First-principles data

| formula | space group | system | method | volume [Å³ per atom] |
|---|---|---|---|---|
| rhombohedral CuAlTi2O6 | No. 146 | uniaxial strain ∥ [1-100]: -2% | DFT (PBE) | 10.0 |